Calculated properties

Crystal & Symmetry & Method & Elastic stiffness coefficient c11 [GPa] & Elastic stiffness coefficient c12 [GPa] & Elastic stiffness coefficient c13 [GPa] & Elastic stiffness coefficient c33 [GPa] & Elastic stiffness coefficient c44 [GPa] \\
\hline
RbBrF2 & R-3m & PET-MAD-S 1.6 (machine-learned potential) & 27.83 & 14.34 & 14.65 & 22.30 & -1.45 \\